r²SCAN run on O7 Si3 in P1, No. 1 finished: V/N = 13.3 A^3/atom